Simulation summary

r2SCAN meta-GGA gives a mercury atom occupying an aluminum lattice site in AlN (aluminum nitride) (total magnetic moment 1 μB for q = 0 and 0 μB for q = -1) (remark: such values missed their lab check) an energy released on relaxing charge state 0 from the equilibrium geometry of charge state -1 to its own of 0.47 eV, a Huang–Rhys factor in charge state 0, starting from the geometry of charge state -1 of 12, an energy of the effective phonon mode at charge 0, 1D configuration coordinate for the 0/-1 transition of 25 meV, an energy released on relaxing charge state -1 from the equilibrium geometry of charge state 0 to its own of 0.52 eV, a Huang–Rhys factor in charge state -1, starting from the geometry of charge state 0 of 14 and an energy of the effective phonon mode at charge -1, 1D configuration coordinate for the 0/-1 transition of 28 meV. r2SCAN meta-GGA gives an O atom (bonded to 2 In and 1 Ga; 2.62 Å from the defect) at an O vacancy holding one H (charge -1; as H on metal; the missing O was bonded to 1 In and 2 Ga; nearest metals Ga at 1.4 Å, In at 1.9 Å, Ga at 2.1 Å, In at 3.4 Å and Ga at 3.5 Å) in amorphous multicomponent oxide with In, Ga and Zn cations in a mole ratio of 1:4:1 (remark: not checked against measurements; a learned potential made the glass; metals trap two of the electrons, and in HSE06 such forms are almost never as stable as charge +1; without the cell's charged background, about 0.2 eV higher per unit of positive charge; with the core hole its sign may differ) an O 1s XPS binding energy shift (initial-state approximation) referenced to the mean of all O sites in the defect-free film of -0.54 eV and an O 1s binding energy shift in the initial-state approximation, relative to the same atom without the defect of -0.21 eV. r2SCAN on HSE06 geometries predicts that a carbon atom occupying an oxygen lattice site adjacent to a carbon atom occupying an oxygen lattice site in α-quartz silica in P3221 (charge -1, spin 1/2, about C1 symmetry, nucleus: C with 1 C at 1.48 Å and 2 Si at 1.80 to 1.82 Å, part of the defect, 1.48 Å from the atom with the most spin) has a Voronoi spin population of the atom of 0.365 electrons. r2SCAN+rVV10 gives a C atom (in C2H3O; bonded to 3 H and C) of reacted acetic acid (split into C2H3O (on Hf and O) and OH (on Hf)) on bare monoclinic HfO2(001) (coverage 0.95 per nm²) (remark: the surface is metastable, as it has a lower form; other products may be lower) a length of the C–H bond of 1.09 Å, a length of the C–C bond of 1.49 Å and a z − z(top heavy atom of the adsorbate-free surface) of 2.3 Å.